crystal & symmetry & case & functional & remark & formation energy per atom [eV atom⁻¹] & expt. \\
\hline
Li$_{2}$IrBr$_{5}$Cl & #1 & - & r2SCAN+D3(BJ) & - & -1.17 & - \\
Mg$_{2}$CdHgSe$_{4}$ & #8 & - & GGA-PBEsol & - & -0.79 & - \\
In$_{8}$N$_{4}$P$_{2}$SbAs & #8 & - & GGA-PBEsol & - & 0.14 & - \\
stibnite Sb2S3 & Pnma & - & MACE-MPA-0 (machine-learned potential) & doubtful: it includes the strain energy of another functional's geometry & -0.25 & formation enthalpy -157.7 kJ/mol (298 K) \\
Heusler YCu$_{2}$In & - & - & PET-OMat-S (machine-learned potential) & - & -0.33 & - \\
Ti$_{2}$VSn$_{2}$S$_{10}$ & #12 & free-standing 2D crystal, thickness 1 layer & r2SCAN+D3(BJ) & - & -0.97 & - \\
Lu$_{4}$Al$_{3}$GaC$_{4}$ & #8 & - & PET-MAD-S 1.6 (machine-learned potential) & - & -0.57 & - \\
Ti$_{3}$Bi & #140 & - & r2SCAN+D3(BJ)+SOC & doubtful: it includes the strain energy of another functional's geometry & -0.13 & - \\
TiIrCuAl & #216 & - & PET-OMAD-S (machine-learned potential) & - & -0.66 & - \\
ordered NiSe$_{1.5}$S$_{0.5}$ & #12 & free-standing 2D crystal, thickness 1 layer & r2SCAN+D3(BJ) & - & -0.24 & - \\
Ba$_{2}$Sb$_{2}$As$_{3}$P & #1 & - & GGA-PBEsol & - & -0.62 & - \\
Ta$_{4}$MoVC$_{6}$ & #12 & - & SG4 & doubtful: it includes the strain energy of another functional's geometry & -0.51 & - \\